DFT results

V2SrO5 (Pmmn), ion: Cu, by: interstitial, directions: 1; r2SCAN (on a learned potential's structures, which DFT didn't relax again where its forces were small, with any size correction from that potential's own relaxations); migration barrier for interstitial Cu along the easiest path 0.102 eV
NaTbGeO4 (Pnma); r2SCAN (on a learned potential's structures, which DFT didn't relax again where its forces were small, with any size correction from that potential's own relaxations) (remark: here with no correction for the supercell's size); migration barrier for interstitial Cu along the easiest path 0.939 eV
Ruddlesden-Popper Ba2SnO4 (I4/mmm), ion: Cu, by: interstitial, directions: 1; r2SCAN (on a learned potential's structures, which DFT didn't relax again where its forces were small, with any size correction from that potential's own relaxations) (remark: here with no correction for the supercell's size); migration barrier for interstitial Cu along the easiest path 0.61 eV
NiAsO3 (P1); r2SCAN (on a learned potential's structures, which DFT didn't relax again where its forces were small, with any size correction from that potential's own relaxations); migration barrier for interstitial Cu along the easiest path 0.853 eV
rutile titanium dioxide; r2SCAN (on a learned potential's structures, which DFT didn't relax again where its forces were small, with any size correction from that potential's own relaxations); migration barrier for interstitial Cu along the easiest path 0.063 eV
PtSrTeO6 (P312); r2SCAN (on a learned potential's structures, which DFT didn't relax again where its forces were small, with any size correction from that potential's own relaxations) (remark: here with no correction for the supercell's size); migration barrier for interstitial Cu along the easiest path 0.463 eV
PtCaTeO6 (P312); r2SCAN (on a learned potential's structures, which DFT didn't relax again where its forces were small, with any size correction from that potential's own relaxations) (remark: here with no correction for the supercell's size); migration barrier for interstitial Cu along the easiest path 0.281 eV
scheelite-type BaWO4 (I41/a), ion: Cu, by: interstitial, directions: 1; r2SCAN (on a learned potential's structures, which DFT didn't relax again where its forces were small, with any size correction from that potential's own relaxations); migration barrier for interstitial Cu along the easiest path 0.521 eV